Simulation summary

| formula | space group | system | theory | remark | core-level Ga 2p binding-energy shift (relative to the perfect crystal) [eV] |
|---|---|---|---|---|---|
| monoclinic IGZO | P2/m, #10 | gallium antisite on the indium site, Ga and Zn ordered in rows, charge 0, on the In site with 6 O at 2.17 to 2.23 Å, atom: Ga with 6 O at 2.01 to 2.12 Å, part of the defect | PBEsol ΔSCF on r²SCAN geometries | such values missed their lab check, which had only other elements | -0.03 |